Simulation summary

CFO/Mo(110) adsorption system by rev-vdW-DF2 => d(O_ads–Mo_surf), shortest 2.18 Å, d(C_ads–Mo_surf), shortest 2.15 Å, intra-adsorbate O–C bond length 1.37 Å, intra-adsorbate C–F bond length 1.36 Å